Computed values

Q: What does SOGGA give for rhombohedral ZnCaAsI [No. 166] (under +5.4% shear between [1-100] and [0001])?
A: The harmonic mean of the directional hole effective masses is 0.272 m₀.

Task: estimate the GFN1-xTB (tight binding) result for SnSi7C8 [R3m].
Answer: harmonic mean of the directional hole effective masses 1.642 m₀

Q: What does DFT-HSE06 give for tetragonal calcium thioaluminate [No. 97] (remark: doubtful)?
A: The harmonic mean of the directional hole effective masses is 1.041 m₀.

Task: estimate the mBEEF result for K2TlBr3 [Immm] (remark: doubtful).
Answer: harmonic mean of the directional hole effective masses 1.050 m₀

Q: What does DFT-PBEsol give for Na2InH5 [P4/mmm]?
A: The harmonic mean of the directional hole effective masses is 0.687 m₀.

Task: estimate the DFT-r2SCAN result for Cs3NaPd2H4 [Amm2] (remark: doubtful).
Answer: harmonic mean of the directional hole effective masses 1.565 m₀

Q: What does DFT-r2SCAN give for tetragonal ZnCdGeSe4 [No. 82] (-4.5% biaxial (001) strain at constant perpendicular cell length) (remark: doubtful)?
A: The harmonic mean of the directional hole effective masses is 0.519 m₀.

Q: What does DFT-PBEsol give for lithium niobate-type magnesium titanate (+1% (0001) biaxial strain)?
A: The harmonic mean of the directional hole effective masses is 1.994 m₀, the elastic strain energy is 2.338 meV/atom and the mean in-plane stress σ∥ (positive = tensile) is 3.646 GPa.